With revPBE, we obtain for thallous bromide (TlBr) (F-43m) (on the lattice of TlCl) a mean electron mass of 0.67 m_e. In experiments on unstrained TlBr (cubic, Pm-3m), the electron mass is 0.5 m_e (polaron).